First-principles data

compound, space group, case, method, remark, result, expt.
tetragonal intermetallic TaPd7, I4/mmm, -, HSE, doubtful: it includes the strain energy of another functional's geometry, heat of formation -0.43 eV per atom, -
monoclinic Hf3Nb2N5 (hafnium niobium nitride), C2/m, -, PET-OMAD-S (machine-learned potential), -, mean atomic volume 11.1 Å³ per atom, -
tetragonal intermetallic Al6VCrMn8, I4/mmm, -, GGA-PBEsol, doubtful, mean atomic volume 12.0 Å³ per atom, -
hexagonal KNbSe2 (potassium niobium selenide), P6_3/mmc, -, HSE, -, computed Eg (direct) 1.422 eV, -
orthorhombic intermetallic Ta3W3Ti2, Immm, under 8 GPa pressure, r²SCAN, -, mean atomic volume 16.2 Å³ per atom, -
HfScCu2Si2, P21/m, -1.2% biaxial strain in the (100) plane, r²SCAN, -, mean atomic volume 15.0 Å³ per atom, -
V3W, Immm, -, GGA-PBEsol, -, computed band gap 0.00 eV, -
tetragonal intermetallic BaMgPb, P4/nmm, -, rVV10, -, mean atomic volume 35.0 Å³ per atom, -
CuPbF6, P3, -, SevenNet-0 (machine-learned potential), doubtful: it relaxed to a cell whose proportions differ from the given one's by over 8%, bulk modulus B0 18 GPa, -
rhombohedral Y4As3 (yttrium arsenide), R-3m, under 4 GPa pressure, optPBE-vdW, -, average DOS within approximately ±0.2 eV of the Fermi level 0.395 states/eV per atom, -
orthorhombic Ti3SnN (titanium tin nitride), Cmcm, -, MACE-MPA-0 (machine-learned potential), -, modulus of rigidity (Hill average) 73.21 GPa; isotropic Young's modulus in the Voigt–Reuss–Hill (VRH) scheme 187.8 GPa; Hill-averaged Poisson ratio 0.282; vL (polycrystal) 6.290 km s⁻¹; vt (polycrystal) 3.465 km s⁻¹; Debye temperature from elastic wave velocities 465.6 K, -
triclinic C12H12Br12, P-1, -, r²SCAN+rVV10, doubtful, electron band mass 1.84 m_0, -
Hf4AlC3, P63/mmc, -, PET-OMAD-S (machine-learned potential), -, heat of formation -0.88 eV per atom, -
rhombohedral intermetallic NbTaCo3Ir, R3m, -, r²SCAN, doubtful, mean atomic volume 13.7 Å³ per atom, -
monoclinic C28H22O2S4, P2_1/c, under 1.5 GPa pressure, HSE06+D3(BJ), doubtful: the cell isn't fully relaxed, computed Eg (direct) 1.896 eV; directionally averaged hole effective mass (harmonic mean) 1.258 m_0, -
orthorhombic Al5Sb3Se3, Pmm2, +0.8% axial strain in the [010] direction, r²SCAN, -, electron band mass 0.25 m_0, -
Pd7Pb, Fm-3m, -, GGA-PBEsol, -, average DOS within approximately ±0.2 eV of the Fermi level 1.273 states/eV per atom, -
rhombohedral SnGe3Se2Te2, R3m, "uniaxial strain ∥ [1-100]: -2.25%, transverse dimensions constant", rev-vdW-DF2, doubtful: the gap is so narrow that the bands may be inverted, electron band mass 0.25 m_0, -
hexagonal intermetallic Nb4Ga3, P6/mmm, -, PET-OMAD-S (machine-learned potential), -, bulk modulus B0 154 GPa, -
cubic Ba2VMoO6 (barium vanadium molybdenum oxide), Fm-3m, under 10 GPa pressure, PET-OMat-S (machine-learned potential), -, mean atomic volume 12.8 Å³ per atom, -
chalcopyrite AgAlS2, I-42d, -2% biaxial strain in the (100) plane, PBEsol+D3, -, strain-induced change in total energy 3.364 meV atom⁻¹; average in-plane stress (σxx + σyy)/2 (tensile > 0) -1.328 GPa, -
tetragonal Sr2Co2GeSi, P4mm, -, HSE, -, computed band gap 0.00 eV, -
tetragonal intermetallic URuGa5, P4/mmm, -, GGA-PBEsol, -, lattice constant a 4.289 Å; lattice constant c 6.673 Å; mass density 9.304 g/cm^3; nearest-neighbor distance averaged over all atoms 2.641 Å; minimum distance from U to its nearest neighbors 2.937 Å; first-shell U bond distance (max.) 3.336 Å, c = 6.8 Å (HoGa5Co type)
trigonal RePtSe2Te2, P-3m1, -, rVV10, -, softest optical mode frequency at q = 0 (negative if unstable) 29.46 cm⁻¹, -